Computed values

diffusion of the pair of substitutional Si and a vacancy on Cu sites along the (211) twin boundary in θ-CuAl2 by RPBE (remark: not checked against measurements) -> segregation energy relative to the same defect in bulk CuAl2 (negative = favourable) -0.44 eV
In-Ga-O in the amorphous phase (In:Ga at. ratio 1:2), O atom (bonded to 1 In and 2 Ga; 3.83 Å from the defect) at an O vacancy (charge 0; the missing O was bonded to 3 Ga; nearest metals Ga at 1.4 Å, Ga at 1.6 Å, Ga at 2.3 Å, In at 3.2 Å and In at 3.7 Å) by r2SCAN (remark: not checked against measurements; a learned potential made the glass; includes a lasting rearrangement of the glass; with the core hole its sign may differ) -> ΔE_B(O 1s, initial state) with respect to the pristine-film O average -0.09 eV, initial-state ΔBE(O 1s) vs. the same atom without the defect -0.04 eV
surface formed by adsorbing HCl on bare Cu2O(111) at an areal density of 0.8 nm⁻², 1.24 nm² cell by r²SCAN+rVV10 (remark: a rebuilt layer, which a real surface needn't reach; from a provisional projection; its electronic state is in doubt) -> back-bond strength as mean ICOHP before modification, Cu–Cu bonds that stay intact at surface Cu bonding to 1 added Cl -0.38 eV, final-state average ICOHP of the unbroken back bonds to Cu of surface Cu atoms having 1 added Cl neighbours -0.01 eV
oxidation of the Ge–H bond in the SiGe cluster model GeH2(SiH3)–H by ClO⁻ in water, 3 further explicit waters, etchant at 1 mol/L, one-step oxidation by ωB97M-V/SMD//B3LYP-D4 (remark: this method missed its lab check) -> relative Gibbs energy of the pre-reactive complex (25 °C, separated reactants as zero) 31.2 kJ/mol, Gibbs energy of the transition state relative to the separated reactants (Ge-O forms, H-O forms, Ge-H breaks and O-Cl breaks, 25 °C) 133.1 kJ/mol, Gibbs energy ΔG of the post-reactive complex relative to the reactants at infinite separation (25 °C) -310.6 kJ/mol
4H-SiC, B atom occupying a Si lattice site complexed with a F atom occupying a C lattice site (B(Si)–F(C)), 4H polytype, charge +1, spin 1/2, on the hexagonal site of Si and the quasi-cubic site of C, about C1 symmetry, nucleus: Si with 4 C at 1.89 to 1.92 Å, 3.11 Å from the atom with the most spin by HSE06 (remark: this charge is never the stable one; the isotropic part lacks core polarization) -> ²⁹Si Fermi contact term -103 MHz, b(²⁹Si) (A∥ = a + 2b) -0.97 MHz
amorphous In-Ga-Zn-O (In:Ga:Zn = 5:1:6), O atom (bonded to 3 In and 1 Zn; 3.81 Å from the defect) at an O vacancy holding one H (charge -1; as H on metal; the missing O was bonded to 2 In and 1 Ga; nearest metals Ga at 1.6 Å, In at 1.7 Å, In at 2.4 Å, Zn at 3.3 Å and Zn at 3.7 Å) by r2SCAN (remark: such values missed their lab check; a learned potential made the glass; it may ionize in a larger cell; metals trap two of the electrons, and in HSE06 such forms are almost never as stable as charge +1) -> ¹⁷O quadrupolar coupling constant C_Q 1.83 MHz, quadrupolar asymmetry 0.32
HfSiO4 [I41/amd], N on O's site, net spin 1 μB at charge +2 and 0 μB at charge +1, in a metastable form at charge +1 by r2SCAN (remark: one charge is never the lowest (negative U); the same atoms are lower as another defect) -> generalised configuration coordinate offset ΔQ between the +2 and +1 charge states 2.19 amu^½ Å, largest atomic displacement between the +2 and +1 charge states 0.13 Å
oxygen vacancy with 2 incorporated hydrogen atoms near the interface of amorphous ZrO2 on amorphous Al2O3, 0.1 Å into the amorphous Al2O3 from interface 1 by HSE06 (remark: one site in one model; includes a wider rearrangement of the stack; a lower structure may be missing; the passivant doesn't stay bonded at the defect; not checked against measurements) -> total binding energy with respect to 2 isolated H atoms (positive = stable), Fermi level at the a-ZrO2 valence band edge 10.82 eV, energy required to remove 2 H as free atoms, with E_F at the mid-gap of amorphous ZrO2 5.76 eV